Computed values

At the PBEsol ΔSCF on r2SCAN+rVV10 geometries level, a surface Mo atom (bonded to 10 Mo, and to 2 C of the adsorbate; 0.1 Å above the adsorbate-free surface's top heavy atom; one of 2 alike) beside intact adsorbed benzene on pristine Mo(110) (surface concentration Γ = 0.89 nm⁻²) (remark: its lab check passed, but had no case like this) shows a binding energy of the Mo 3d5/2 photoemission line (zero at the Fermi level, calibrated using one measured line) of 227.76 eV and an E_B(Mo 3d5/2) − E_B(substrate Mo 3d5/2) of -0.14 eV.